First-principles data

With r2SCAN+rVV10 on rev-vdW-DF2 geometries, we obtain for an ordered monolayer of the phosphonic acid C8H19O3P (R-PO(OH)2 → RPO3H* + H*, R = octyl, H* on a surface anion) on bare SnO2(110) in the rutile structure (3.11 molecules per nm², 2 per cell) (remark: not checked against measurements; sensitive to the slab's thickness; a proton has passed between the heads, so the equation gives their average form) a reaction energy per molecule (from the uncoated surface and the gas, negative if favourable) of -4.28 eV. Calculations on a surface Ga atom (bonded to 3 O, and to N of the adsorbate; 1.3 Å below the adsorbate-free surface's top heavy atom) beside the adsorbed product of the step O-Sn(NMe2)3* + H2O → O-Sn(NMe2)2(OH)* + HNMe2 (earlier: Sn(NMe2)4 binds at O-H and loses NMe2 as HNMe2) on a-InGaZnO4 with OH coverage of 6.9 nm⁻² (coverage 0.86 per nm²) with r2SCAN on r2SCAN+rVV10 geometries (remark: one small patch, and a learned potential made the glass; the surface is metastable, as it has a lower form; the product may have lower forms) yield a Bader charge of Ga (ground state) of 1.84 e and a Bader charge of Ga (with the core hole, counting its charge) of 2.21 e.